Relaxed structures from a DFT study of the ligand transfer F* + TiCl4 → Cl* + TiFCl3, which hands Cl to a top Zr atom (originally bonded to 6 F; already with 1 Cl in place of as many F) on β-ZrF4(100)

They can include metastable forms and reference structures, such as a clean host or a free molecule. Learned potentials proposed many of the starting structures, and made any amorphous part.

A slab (Cl5F127TiZr32), relaxed in r2SCAN+rVV10 with the first 54 atoms held:
165
Lattice="12.5928 0 0 3.1541 12.1914 0 0 0 32.5" pbc="T T F"
F 8.293 0.229 6.013
F 3.203 1.425 6
F 3.574 6.325 6.014
F 11.076 7.521 6
F 10.513 4.226 6.604
F 6.764 6.041 6.618
F 5.794 10.322 6.604
F 14.638 12.137 6.618
F 1.495 4.386 6.896
F 9.369 10.482 6.896
F 5.878 0.895 7.079
F 13.751 6.991 7.079
F 4.005 3.724 7.285
F 11.879 9.819 7.285
Zr 4.113 1.719 7.613
Zr 2.83 5.574 7.57
Zr 11.987 7.815 7.613
Zr 10.704 11.67 7.57
F 10.845 2.102 8.087
F 6.126 8.197 8.088
F 8.74 5.354 8.188
F 4.021 11.45 8.188
F 11.486 5.972 8.32
F 6.767 12.068 8.32
F 4.787 5.819 8.4
F 12.66 11.915 8.4
Zr 11.532 0.152 8.48
Zr 10.416 4.125 8.471
Zr 6.812 6.248 8.48
Zr 5.697 10.221 8.471
F 7.436 0.999 9.049
F 2.662 2.151 9
F 2.717 7.094 9.049
F 10.536 8.247 9.001
F 0.376 1.393 9.327
F 5.309 2.244 9.284
F 8.855 3.015 9.265
F 12.305 3.808 9.312
F 6.688 4.335 9.289
F 8.249 7.488 9.327
F 13.182 8.34 9.285
F 4.135 9.111 9.265
F 7.586 9.904 9.312
F 14.561 10.431 9.289
F 2.225 4.56 9.396
F 10.1 10.656 9.396
F 10.72 0.757 10.428
Zr 7.088 2.545 10.386
Zr 1.327 2.974 10.4
F 10.132 5.055 10.414
F 6.001 6.853 10.428
Zr 2.369 8.641 10.386
Zr 9.201 9.069 10.4
F 5.413 11.15 10.414
F 1.832 1.196 11.446
F 14.09 7.048 11.442
F 9.702 7.285 11.448
F 6.208 0.962 11.454
F 8.64 1.645 11.492
F 3.098 3.345 11.492
F 8.028 4.054 11.464
F 13.4 4.641 11.548
F 3.924 7.74 11.485
F 10.962 9.426 11.496
F 3.31 10.151 11.459
F 8.662 10.743 11.531
F 12.278 2.463 11.561
F 5.622 3.476 11.555
F 7.561 8.556 11.562
F 13.5 9.577 11.556
Zr 9.382 5.39 12.344
Zr 4.66 11.487 12.344
F 12.209 0.099 12.361
Zr 10.609 1.464 12.366
F 10.287 3.487 12.393
F 7.495 6.194 12.369
Zr 5.887 7.564 12.369
F 5.573 9.588 12.39
F 12.962 11.785 12.748
F 5.099 5.684 12.757
F 11.39 5.682 12.773
F 6.666 11.785 12.772
F 2.698 5.191 13.138
F 12.479 7.883 13.132
F 10.557 11.259 13.105
F 4.617 1.791 13.185
Zr 4.3 3.819 13.171
Zr 13.404 5.996 13.161
Zr 12.176 9.913 13.173
Zr 8.676 12.071 13.16
F 1.5 0.662 13.957
F 6.918 1.222 13.991
F 9.295 1.786 13.986
F 2.647 2.856 14.018
F 13.076 4.068 14.047
F 8.619 4.331 14.033
F 9.387 6.75 13.964
F 2.175 7.366 13.985
F 4.57 7.889 13.967
F 8.381 10.122 14.024
F 3.891 10.435 14.019
F 11.807 1.869 14.077
F 6.241 3.641 14.056
F 7.087 7.965 14.076
F 10.564 8.923 14.078
F 14.079 9.75 14.089
F 4.861 0.152 15.097
Zr 0.981 2.323 15.134
Zr 7.803 2.708 15.107
F 4.188 4.594 15.112
F 12.722 6.313 15.103
Zr 8.854 8.397 15.142
Zr 3.109 8.832 15.142
F 12.015 10.744 15.089
F 9.627 3.198 16.084
F 4.893 9.253 16.1
F 0.25 0.672 16.229
F 2.636 1.479 16.181
F 6.039 2.2 16.176
F 1.89 3.916 16.24
F 8.055 6.75 16.189
F 3.52 7.025 16.191
F 13.949 8.319 16.242
F 8.276 0.99 16.268
F 10.467 7.52 16.259
F 9.764 9.974 16.258
F 12.174 3.052 16.457
F 7.453 9.146 16.476
F 2.689 10.351 16.515
F 7.415 4.185 16.551
Zr 12.382 7.231 17.049
Zr 11.229 11.228 17.046
Zr 4.493 1.108 17.051
Zr 3.35 5.133 17.055
F 11.527 5.332 17.17
F 5.414 5.683 17.226
F 6.713 11.47 17.193
F 13.292 11.613 17.181
F 11.952 9.274 17.349
F 4.098 3.196 17.352
F 14.099 6.071 17.431
F 9.378 12.148 17.374
Zr 10.624 3.574 17.849
Zr 7.33 5.736 17.912
Zr 15.204 11.902 17.915
Zr 5.994 9.568 17.955
F 11.058 1.522 18.097
F 9.311 5.326 18.16
F 4.45 11.006 18.176
F 7.063 7.644 18.459
F 4.596 8.413 18.569
F 9.048 2.929 18.712
F 4.443 1.143 18.924
F 3.449 5.192 18.928
F 12.175 7.188 18.918
F 11.312 11.311 18.917
Cl 1.17 1.528 19.1
F 11.89 3.718 19.382
F 6.839 10.115 19.547
F 6.899 4.945 19.556
Cl 14.557 11.05 19.987
Ti 12.891 2.672 20.98
Cl 13.744 4.601 21.471
Cl 10.868 2.365 21.727
Cl 1.38 1.384 22.358

A slab (Cl5F127TiZr32), relaxed in r2SCAN+rVV10 with the first 54 atoms held:
165
Lattice="12.5928 0 0 3.1541 12.1914 0 0 0 32.5" pbc="T T F"
F 8.293 0.229 6.013
F 3.203 1.425 6
F 3.574 6.325 6.014
F 11.076 7.521 6
F 10.513 4.226 6.604
F 6.764 6.041 6.618
F 5.794 10.322 6.604
F 14.638 12.137 6.618
F 1.495 4.386 6.896
F 9.369 10.482 6.896
F 5.878 0.895 7.079
F 13.751 6.991 7.079
F 4.005 3.724 7.285
F 11.879 9.819 7.285
Zr 4.113 1.719 7.613
Zr 2.83 5.574 7.57
Zr 11.987 7.815 7.613
Zr 10.704 11.67 7.57
F 10.845 2.102 8.087
F 6.126 8.197 8.088
F 8.74 5.354 8.188
F 4.021 11.45 8.188
F 11.486 5.972 8.32
F 6.767 12.068 8.32
F 4.787 5.819 8.4
F 12.66 11.915 8.4
Zr 11.532 0.152 8.48
Zr 10.416 4.125 8.471
Zr 6.812 6.248 8.48
Zr 5.697 10.221 8.471
F 7.436 0.999 9.049
F 2.662 2.151 9
F 2.717 7.094 9.049
F 10.536 8.247 9.001
F 0.376 1.393 9.327
F 5.309 2.244 9.284
F 8.855 3.015 9.265
F 12.305 3.808 9.312
F 6.688 4.335 9.289
F 8.249 7.488 9.327
F 13.182 8.34 9.285
F 4.135 9.111 9.265
F 7.586 9.904 9.312
F 14.561 10.431 9.289
F 2.225 4.56 9.396
F 10.1 10.656 9.396
F 10.72 0.757 10.428
Zr 7.088 2.545 10.386
Zr 1.327 2.974 10.4
F 10.132 5.055 10.414
F 6.001 6.853 10.428
Zr 2.369 8.641 10.386
Zr 9.201 9.069 10.4
F 5.413 11.15 10.414
F 6.2 0.959 11.443
F 1.834 1.198 11.441
F 14.087 7.053 11.443
F 9.707 7.282 11.449
F 8.637 1.643 11.508
F 3.1 3.347 11.488
F 5.619 3.474 11.549
F 8.027 4.048 11.483
F 13.402 4.643 11.547
F 3.924 7.734 11.48
F 10.961 9.437 11.493
F 13.491 9.587 11.542
F 3.311 10.143 11.464
F 8.67 10.74 11.536
F 12.276 2.462 11.554
F 7.568 8.55 11.565
F 12.208 0.092 12.348
Zr 4.662 11.486 12.339
Zr 10.61 1.465 12.367
F 10.288 3.486 12.384
Zr 9.386 5.389 12.35
F 7.498 6.186 12.379
Zr 5.886 7.563 12.367
F 5.579 9.586 12.376
F 5.102 5.683 12.753
F 11.391 5.682 12.774
F 6.671 11.786 12.764
F 12.954 11.798 12.771
F 2.705 5.199 13.129
F 12.478 7.884 13.134
F 10.556 11.263 13.138
F 4.612 1.793 13.19
Zr 4.3 3.821 13.166
Zr 13.407 5.996 13.164
Zr 12.179 9.91 13.168
Zr 8.677 12.076 13.159
F 1.508 0.662 13.941
F 6.926 1.261 13.941
F 9.332 1.823 14.035
F 11.824 1.87 14.046
F 2.642 2.867 14.008
F 6.25 3.654 14.039
F 13.085 4.08 14.043
F 9.386 6.748 13.966
F 2.168 7.365 13.99
F 4.565 7.89 13.957
F 10.544 8.919 14.043
F 14.104 9.751 14.045
F 8.364 10.124 14.02
F 3.919 10.438 14.017
F 8.682 4.318 14.093
F 7.081 7.965 14.077
F 4.885 0.148 15.1
Zr 0.983 2.314 15.125
Zr 7.789 2.707 15.11
F 4.184 4.592 15.112
F 12.714 6.322 15.11
Zr 8.853 8.407 15.129
Zr 3.109 8.845 15.134
F 12.039 10.67 15.101
F 2.652 1.474 16.148
F 4.886 9.224 16.107
F 0.235 0.685 16.203
F 8.212 0.922 16.191
F 6.036 2.184 16.182
F 8.064 6.762 16.179
F 3.488 7.019 16.174
F 13.94 8.354 16.233
F 9.771 9.97 16.243
F 1.868 3.901 16.254
F 10.479 7.542 16.25
F 9.464 3.074 16.419
F 12.123 3.073 16.369
F 7.299 4.248 16.45
F 7.452 9.152 16.476
F 15.269 10.39 16.456
Zr 3.326 5.129 17.045
Zr 12.389 7.265 17.044
Zr 11.234 11.224 17.048
Zr 4.482 1.096 17.069
F 11.508 5.371 17.184
F 6.682 11.474 17.225
F 13.282 11.678 17.153
F 4.093 3.199 17.341
F 5.362 5.732 17.255
F 14.081 6.083 17.414
F 11.954 9.289 17.398
F 9.359 12.122 17.385
Zr 10.76 3.614 17.93
Zr 7.292 5.742 17.869
Zr 15.218 11.905 17.927
Zr 5.999 9.529 17.965
F 11.066 1.556 18.121
F 9.228 5.157 18.058
F 4.396 10.848 18.173
F 7.157 7.635 18.483
F 4.68 8.273 18.556
F 4.495 1.178 18.939
F 3.363 5.15 18.924
F 12.179 7.196 18.913
F 11.32 11.384 18.914
F 12.527 3.778 19.012
Cl 1.217 1.265 19.077
F 6.894 4.811 19.451
F 9.98 3.326 19.627
F 6.824 10.093 19.561
Cl 14.452 10.928 19.898
Ti 13.286 3.138 20.727
Cl 2.764 2.988 21.335
Cl 12.786 5.098 21.551
Cl 12.065 1.824 21.931

A slab (Cl5F127TiZr32), relaxed in r2SCAN+rVV10 with the first 54 atoms held:
165
Lattice="12.5928 0 0 3.1541 12.1914 0 0 0 32.5" pbc="T T F"
F 8.293 0.229 6.013
F 3.203 1.425 6
F 3.574 6.325 6.014
F 11.076 7.521 6
F 10.513 4.226 6.604
F 6.764 6.041 6.618
F 5.794 10.322 6.604
F 14.638 12.137 6.618
F 1.495 4.386 6.896
F 9.369 10.482 6.896
F 5.878 0.895 7.079
F 13.751 6.991 7.079
F 4.005 3.724 7.285
F 11.879 9.819 7.285
Zr 4.113 1.719 7.613
Zr 2.83 5.574 7.57
Zr 11.987 7.815 7.613
Zr 10.704 11.67 7.57
F 10.845 2.102 8.087
F 6.126 8.197 8.088
F 8.74 5.354 8.188
F 4.021 11.45 8.188
F 11.486 5.972 8.32
F 6.767 12.068 8.32
F 4.787 5.819 8.4
F 12.66 11.915 8.4
Zr 11.532 0.152 8.48
Zr 10.416 4.125 8.471
Zr 6.812 6.248 8.48
Zr 5.697 10.221 8.471
F 7.436 0.999 9.049
F 2.662 2.151 9
F 2.717 7.094 9.049
F 10.536 8.247 9.001
F 0.376 1.393 9.327
F 5.309 2.244 9.284
F 8.855 3.015 9.265
F 12.305 3.808 9.312
F 6.688 4.335 9.289
F 8.249 7.488 9.327
F 13.182 8.34 9.285
F 4.135 9.111 9.265
F 7.586 9.904 9.312
F 14.561 10.431 9.289
F 2.225 4.56 9.396
F 10.1 10.656 9.396
F 10.72 0.757 10.428
Zr 7.088 2.545 10.386
Zr 1.327 2.974 10.4
F 10.132 5.055 10.414
F 6.001 6.853 10.428
Zr 2.369 8.641 10.386
Zr 9.201 9.069 10.4
F 5.413 11.15 10.414
F 6.204 0.952 11.435
F 14.078 7.05 11.439
F 9.701 7.288 11.444
F 1.833 1.195 11.458
F 8.64 1.644 11.49
F 3.099 3.353 11.485
F 8.03 4.057 11.457
F 13.394 4.649 11.53
F 3.921 7.74 11.491
F 10.963 9.432 11.501
F 3.311 10.15 11.463
F 8.67 10.739 11.537
F 12.282 2.461 11.568
F 5.626 3.472 11.561
F 7.56 8.555 11.563
F 13.497 9.571 11.558
Zr 9.38 5.393 12.341
F 12.216 0.097 12.363
Zr 10.607 1.465 12.363
F 10.293 3.489 12.39
F 7.487 6.192 12.369
Zr 5.886 7.558 12.368
F 5.572 9.581 12.39
Zr 4.663 11.482 12.35
F 5.079 5.684 12.749
F 12.966 11.782 12.744
F 11.383 5.695 12.764
F 6.669 11.782 12.773
F 10.564 11.269 13.126
F 4.61 1.789 13.167
Zr 4.296 3.815 13.179
F 2.679 5.172 13.153
Zr 13.396 5.984 13.156
F 12.477 7.882 13.163
Zr 12.179 9.913 13.176
Zr 8.686 12.085 13.151
F 6.917 1.263 13.945
F 2.185 7.369 13.939
F 1.502 0.637 13.987
F 9.304 1.79 13.975
F 2.631 2.823 13.984
F 13.026 4.025 13.985
F 8.614 4.343 14.012
F 9.381 6.765 13.959
F 4.584 7.875 13.988
F 8.37 10.138 14.028
F 3.905 10.41 14.032
F 11.796 1.833 14.093
F 6.222 3.657 14.066
F 7.086 7.964 14.079
F 10.55 8.943 14.068
F 14.094 9.751 14.078
F 4.872 0.177 15.092
Zr 0.963 2.326 15.114
Zr 7.825 2.725 15.108
F 4.155 4.587 15.128
F 12.756 6.267 15.107
Zr 8.848 8.414 15.134
Zr 3.095 8.797 15.125
F 12.042 10.733 15.102
F 9.597 3.215 16.094
F 1.872 4.023 16.064
F 8.225 0.955 16.196
F 2.635 1.579 16.232
F 6.054 2.186 16.172
F 8.098 6.772 16.217
F 3.464 6.968 16.173
F 10.482 7.559 16.238
F 13.927 8.299 16.202
F 4.845 9.221 16.16
F 0.268 0.68 16.264
F 9.754 9.999 16.258
F 12.183 3.049 16.48
F 7.35 4.214 16.493
F 7.438 9.155 16.467
F 15.246 10.334 16.506
Zr 4.503 1.123 17.037
Zr 11.221 11.241 17.041
Zr 3.307 5.088 17.077
F 5.379 5.688 17.145
Zr 12.363 7.218 17.052
F 6.704 11.485 17.107
F 11.482 5.349 17.18
F 13.281 11.826 17.168
F 11.984 9.31 17.329
F 4.207 3.259 17.359
F 9.361 12.154 17.427
F 14.103 6.108 17.485
Zr 7.277 5.735 17.871
Zr 15.178 11.835 17.904
Zr 10.692 3.509 17.952
Zr 5.995 9.638 17.957
F 9.188 5.12 18.173
F 4.507 11.247 18.215
F 11.649 1.558 18.446
F 6.921 7.648 18.413
F 9.178 2.493 18.528
F 4.527 8.676 18.701
F 4.306 1.148 18.902
Cl 1.776 3.548 18.944
F 12.13 7.244 18.914
F 11.345 11.323 18.907
F 3.667 5.574 18.978
F 6.785 4.923 19.49
F 6.967 10.167 19.479
F 11.339 4.067 19.627
Cl 14.533 10.775 19.87
Ti 2.552 4.885 20.703
Cl 2.091 6.998 20.967
Cl 4.45 4.31 21.576
Cl 1.151 3.996 22.112

A slab (Cl2F126Zr32), relaxed in r2SCAN+rVV10 with the first 54 atoms held:
160
Lattice="12.5928 0 0 3.1541 12.1914 0 0 0 32.5" pbc="T T F"
F 8.293 0.229 6.013
F 3.203 1.425 6
F 3.574 6.325 6.014
F 11.076 7.521 6
F 10.513 4.226 6.604
F 6.764 6.041 6.618
F 5.794 10.322 6.604
F 14.638 12.137 6.618
F 1.495 4.386 6.896
F 9.369 10.482 6.896
F 5.878 0.895 7.079
F 13.751 6.991 7.079
F 4.005 3.724 7.285
F 11.879 9.819 7.285
Zr 4.113 1.719 7.613
Zr 2.83 5.574 7.57
Zr 11.987 7.815 7.613
Zr 10.704 11.67 7.57
F 10.845 2.102 8.087
F 6.126 8.197 8.088
F 8.74 5.354 8.188
F 4.021 11.45 8.188
F 11.486 5.972 8.32
F 6.767 12.068 8.32
F 4.787 5.819 8.4
F 12.66 11.915 8.4
Zr 11.532 0.152 8.48
Zr 10.416 4.125 8.471
Zr 6.812 6.248 8.48
Zr 5.697 10.221 8.471
F 7.436 0.999 9.049
F 2.662 2.151 9
F 2.717 7.094 9.049
F 10.536 8.247 9.001
F 0.376 1.393 9.327
F 5.309 2.244 9.284
F 8.855 3.015 9.265
F 12.305 3.808 9.312
F 6.688 4.335 9.289
F 8.249 7.488 9.327
F 13.182 8.34 9.285
F 4.135 9.111 9.265
F 7.586 9.904 9.312
F 14.561 10.431 9.289
F 2.225 4.56 9.396
F 10.1 10.656 9.396
F 10.72 0.757 10.428
Zr 7.088 2.545 10.386
Zr 1.327 2.974 10.4
F 10.132 5.055 10.414
F 6.001 6.853 10.428
Zr 2.369 8.641 10.386
Zr 9.201 9.069 10.4
F 5.413 11.15 10.414
F 6.204 0.955 11.442
F 14.089 7.036 11.427
F 9.708 7.284 11.442
F 1.831 1.193 11.456
F 8.639 1.647 11.494
F 3.087 3.34 11.504
F 8.027 4.059 11.457
F 3.921 7.744 11.494
F 10.952 9.438 11.51
F 13.493 9.581 11.541
F 3.309 10.157 11.456
F 8.667 10.746 11.534
F 12.28 2.457 11.565
F 5.62 3.464 11.562
F 13.388 4.632 11.55
F 7.568 8.552 11.563
Zr 9.383 5.394 12.34
Zr 4.664 11.484 12.345
F 12.212 0.099 12.374
Zr 10.607 1.468 12.369
F 10.288 3.488 12.382
F 7.492 6.192 12.371
Zr 5.893 7.555 12.365
F 5.576 9.578 12.373
F 5.079 5.678 12.739
F 12.96 11.79 12.74
F 11.385 5.672 12.78
F 6.667 11.777 12.789
F 2.678 5.166 13.149
F 12.475 7.881 13.101
F 10.564 11.267 13.138
F 4.6 1.787 13.178
Zr 4.29 3.811 13.186
Zr 13.396 5.989 13.152
Zr 12.187 9.917 13.175
Zr 8.688 12.083 13.156
F 2.192 7.363 13.929
F 1.487 0.642 13.992
F 6.918 1.268 13.953
F 9.309 1.811 13.991
F 8.616 4.357 14.014
F 9.398 6.778 13.956
F 4.601 7.864 13.984
F 14.09 9.732 14.048
F 8.39 10.119 14.01
F 3.914 10.404 14.001
F 11.804 1.862 14.095
F 2.641 2.834 14.072
F 6.222 3.666 14.06
F 13.07 4.056 14.087
F 7.094 7.966 14.074
F 10.601 8.941 14.114
F 4.883 0.155 15.096
Zr 7.814 2.745 15.115
F 4.156 4.599 15.12
F 12.738 6.343 15.077
Zr 8.859 8.414 15.135
Zr 3.113 8.798 15.103
F 12.077 10.784 15.102
Zr 0.954 2.289 15.17
F 9.552 3.274 16.138
F 4.852 9.249 16.148
F 8.227 0.999 16.217
F 2.601 1.452 16.238
F 6.028 2.2 16.167
F 8.072 6.758 16.198
F 3.481 7.006 16.172
F 13.959 8.313 16.21
F 9.757 10.044 16.239
F 0.199 0.663 16.304
F 1.84 3.874 16.299
F 10.445 7.598 16.287
F 15.235 10.378 16.367
F 12.112 2.998 16.537
F 7.301 4.236 16.501
F 7.454 9.139 16.466
Zr 4.491 1.113 17.045
F 11.45 5.401 17.045
Zr 12.369 7.258 17.034
Zr 11.23 11.273 17.031
Zr 3.311 5.124 17.06
F 6.745 11.446 17.146
F 5.353 5.744 17.223
F 13.295 11.924 17.224
F 4.098 3.204 17.342
F 12.001 9.342 17.289
F 14.057 6.065 17.427
F 9.381 12.182 17.435
Zr 7.271 5.747 17.886
Zr 15.186 11.689 17.937
Zr 10.705 3.638 17.96
Zr 6.028 9.588 17.962
F 9.192 5.177 18.181
F 4.516 11.116 18.213
F 7.04 7.66 18.461
F 9.295 2.525 18.606
F 4.597 8.511 18.628
F 4.308 1.13 18.91
F 3.42 5.194 18.928
F 12.143 7.256 18.892
F 11.351 11.312 18.9
Cl 12.138 1.589 19.18
F 11.427 4.397 19.526
F 6.795 4.892 19.487
F 6.894 10.15 19.535
Cl 14.461 10.198 19.566

A slab (Cl5F127TiZr32), relaxed in r2SCAN+rVV10 with the first 54 atoms held:
165
Lattice="12.5928 0 0 3.1541 12.1914 0 0 0 32.5" pbc="T T F"
F 8.293 0.229 6.013
F 3.203 1.425 6
F 3.574 6.325 6.014
F 11.076 7.521 6
F 10.513 4.226 6.604
F 6.764 6.041 6.618
F 5.794 10.322 6.604
F 14.638 12.137 6.618
F 1.495 4.386 6.896
F 9.369 10.482 6.896
F 5.878 0.895 7.079
F 13.751 6.991 7.079
F 4.005 3.724 7.285
F 11.879 9.819 7.285
Zr 4.113 1.719 7.613
Zr 2.83 5.574 7.57
Zr 11.987 7.815 7.613
Zr 10.704 11.67 7.57
F 10.845 2.102 8.087
F 6.126 8.197 8.088
F 8.74 5.354 8.188
F 4.021 11.45 8.188
F 11.486 5.972 8.32
F 6.767 12.068 8.32
F 4.787 5.819 8.4
F 12.66 11.915 8.4
Zr 11.532 0.152 8.48
Zr 10.416 4.125 8.471
Zr 6.812 6.248 8.48
Zr 5.697 10.221 8.471
F 7.436 0.999 9.049
F 2.662 2.151 9
F 2.717 7.094 9.049
F 10.536 8.247 9.001
F 0.376 1.393 9.327
F 5.309 2.244 9.284
F 8.855 3.015 9.265
F 12.305 3.808 9.312
F 6.688 4.335 9.289
F 8.249 7.488 9.327
F 13.182 8.34 9.285
F 4.135 9.111 9.265
F 7.586 9.904 9.312
F 14.561 10.431 9.289
F 2.225 4.56 9.396
F 10.1 10.656 9.396
F 10.72 0.757 10.428
Zr 7.088 2.545 10.386
Zr 1.327 2.974 10.4
F 10.132 5.055 10.414
F 6.001 6.853 10.428
Zr 2.369 8.641 10.386
Zr 9.201 9.069 10.4
F 5.413 11.15 10.414
F 6.205 0.959 11.449
F 14.089 7.05 11.445
F 9.707 7.29 11.447
F 1.832 1.196 11.455
F 8.639 1.647 11.495
F 3.098 3.341 11.492
F 8.029 4.059 11.452
F 13.397 4.642 11.546
F 3.924 7.735 11.484
F 10.961 9.437 11.501
F 13.495 9.581 11.549
F 3.313 10.142 11.465
F 8.67 10.744 11.535
F 12.278 2.464 11.56
F 5.623 3.472 11.563
F 7.561 8.558 11.561
F 12.214 0.092 12.344
Zr 9.382 5.392 12.339
Zr 4.661 11.484 12.347
Zr 10.61 1.466 12.364
F 10.291 3.489 12.392
F 7.497 6.199 12.36
Zr 5.886 7.561 12.369
F 5.574 9.585 12.389
F 5.1 5.682 12.764
F 11.389 5.685 12.769
F 6.668 11.78 12.78
F 12.964 11.787 12.751
F 2.695 5.187 13.126
F 12.483 7.883 13.135
F 10.562 11.263 13.135
F 4.605 1.786 13.185
Zr 4.294 3.816 13.175
Zr 13.402 5.991 13.162
Zr 12.182 9.913 13.172
Zr 8.682 12.077 13.16
F 1.495 0.648 13.978
F 6.919 1.252 13.967
F 9.309 1.803 13.988
F 2.64 2.855 14.03
F 13.078 4.062 14.048
F 8.59 4.337 14
F 9.388 6.753 13.964
F 2.173 7.351 13.996
F 4.566 7.888 13.971
F 8.379 10.12 14.017
F 3.901 10.43 14.025
F 11.819 1.833 14.064
F 6.215 3.644 14.074
F 7.085 7.964 14.077
F 10.57 8.924 14.076
F 14.097 9.74 14.067
F 4.881 0.147 15.104
Zr 0.972 2.311 15.143
Zr 7.811 2.724 15.111
F 4.152 4.603 15.119
F 12.707 6.307 15.105
Zr 8.858 8.404 15.133
Zr 3.104 8.828 15.143
F 12.055 10.729 15.099
F 9.631 3.308 16.055
F 4.88 9.24 16.119
F 8.279 0.984 16.217
F 2.651 1.474 16.184
F 6.052 2.193 16.188
F 8.057 6.762 16.192
F 3.499 7.021 16.2
F 13.938 8.317 16.233
F 9.778 9.993 16.242
F 0.28 0.696 16.325
F 1.845 3.885 16.279
F 10.46 7.545 16.265
F 12.061 3.015 16.36
F 7.359 4.227 16.492
F 7.46 9.156 16.469
F 15.251 10.369 16.498
Zr 12.367 7.231 17.044
Zr 11.247 11.243 17.038
Zr 4.504 1.105 17.054
Zr 3.322 5.123 17.056
F 11.463 5.35 17.165
F 5.379 5.7 17.243
F 6.718 11.468 17.222
F 13.308 11.737 17.191
F 4.096 3.199 17.345
F 14.075 6.065 17.425
F 11.97 9.29 17.351
F 9.396 12.149 17.385
Zr 10.636 3.555 17.864
Zr 7.306 5.729 17.892
Zr 6.015 9.536 17.959
Zr 15.218 11.858 17.965
F 9.257 5.246 18.156
F 4.441 10.924 18.164
F 11.222 1.543 18.347
F 8.977 2.724 18.381
F 7.112 7.643 18.466
F 4.645 8.351 18.578
F 12.612 3.638 18.75
F 4.464 1.165 18.928
F 3.415 5.176 18.932
F 12.172 7.188 18.917
F 11.336 11.317 18.909
Cl 1.299 1.196 19.433
F 6.875 4.913 19.528
F 6.817 10.114 19.564
Cl 14.495 10.81 19.915
Ti 12.733 2.883 20.543
Cl 10.624 3.922 20.521
Cl 1.584 4.193 21.426
Cl 12.095 1.56 22.155
